DFT results

the gas-phase reaction Lu(OMe)3 → LuH(OMe)2 + HCHO was studied in transition-state theory on r2SCAN-D4//PBE0-D3(BJ) (remark: not checked against measurements; the saddle lies below the separated products), where its common logarithm of the unimolecular rate coefficient in the high-pressure limit (s⁻¹), 200 °C equals -10.4, its common logarithm of the unimolecular rate coefficient in the high-pressure limit (s⁻¹), 300 °C equals -5.3 and its common logarithm of the unimolecular rate coefficient in the high-pressure limit (s⁻¹), 400 °C equals -1.7. Within transition-state theory on PBE0-D3(BJ), the gas-phase reaction TaCl4(NMe2) → TaHCl4 + MeN=CH2 (remark: not checked against measurements; the saddle lies below the separated products) is found to have a common logarithm of the unimolecular rate coefficient in the high-pressure limit (s⁻¹), 400 °C of -1.5.